First-principles data

| Compound | Symmetry | Theory | Remark | Enthalpy of formation [eV per atom] |
|---|---|---|---|---|
| GaInLu₂N₅Sc | Imm2 | PBEsol | - | -1.1 |
| AgLaMgY | P4mm | TPSS | doubtful: it includes the strain energy of another functional's geometry | -0.2 |
| Cs₄Li₃NaSe₄ | I-42m | PBEsol | - | -1.2 |
| As₄Au₂Ba₃Zn₂ | P-3m1 | TPSS | doubtful: it includes the strain energy of another functional's geometry | -0.8 |
| Pd₅Sn | C2/m | MS1 | - | -0.4 |
| CdMg₂O₈Pt₂Zn | Imm2 | HSE06 | - | -1.5 |
| Hf₂N₆NbTi₃ | P-6m2 | PET-OMAD-S (machine-learned potential) | - | -1.8 |
| Sn2Ge3C | Imm2 | PBEsol | - | 0.4 |
| LaSiZn | I4₁md | PBEsol | - | -0.7 |
| Sn4CdS3Se2 | I4mm | optB88-vdW | doubtful: it includes the strain energy of another functional's geometry | -0.5 |
| Cs3RbAu2Bi2 | Pm | MACE-MPA-0 (machine-learned potential) | doubtful: it relaxed to a cell whose proportions differ from the given one's by over 8% | -0.4 |
| SrScAu2Ga2 | P-3m1 | PET-OMAD-S (machine-learned potential) | - | -0.8 |
| AuLa₂LiO₂Se₂ | P-4m2 | TM | - | -2.2 |
| O₆PbSnTi₂ | R3m | MACE-MPA-0+D3(BJ) (machine-learned potential) | - | -2.5 |
| NiV₂ | Fmmm | HSE06 | - | -0.1 |
| HfZrPtSe3STe2 | Cm | rVV10 | - | -0.8 |
| YCo2SiAs | I4mm | HSE06 | - | -0.8 |
| Al₇Ba₂Mg | P-4m2 | HSE06 | - | -0.3 |
| Pb3CdSe2Te2 | R3m | HSE06 | - | -0.4 |
| CsLa₂NaTe₄ | P2/m | PBEsol | - | -1.4 |
| ordered GeS₀.₂Te₀.₈ | C2/m | optB88-vdW | - | -0.2 |
| Al₂MgSr | R3m | optB88-vdW | doubtful: it includes the strain energy of another functional's geometry | -0.2 |
| Al₃AsPSb | Cm | r2SCAN | - | -0.5 |
| Au₃CaY₂ | P4/mmm | PBEsol | - | -0.8 |